First-principles data

At the r²SCAN on HSE06 geometries level, interstitial aluminum in wurtzite AlN (space group P63mc, #186) (charge +2, spin 1/2, about C3v symmetry, nucleus: Al with 3 N at 1.83 Å and 6 Al at 2.41 Å, part of the defect and with the most spin) (remark: this charge is never the stable one) shows a ²⁷Al nuclear quadrupole coupling constant (NQCC) of -6.61 MHz and an atomic spin population (Voronoi partitioning) of 0.381 electrons. At the HSE06 hybrid DFT level, a pair made of germanium substituting for aluminum and hydrogen at an interstitial site in α-Al2O3 (charge +1, spin 1/2, about C1 symmetry, nucleus: Al with 6 O at 1.83 to 1.99 Å, 3.45 Å from the atom with the most spin) (remark: this charge is never the stable one) shows a ²⁷Al nuclear quadrupole coupling constant (NQCC) of -3.07 MHz, an EFG asymmetry parameter η of 0.87, an atomic spin population (Voronoi partitioning) of 0.005 electrons, a local s-channel spin population (PAW-sphere projection) of 0.001 electrons, a l = 1 component of the spin population in the atom's PAW sphere of 0.002 electrons and a d-projected spin magnetization within the atom's PAW sphere of 0.001 electrons.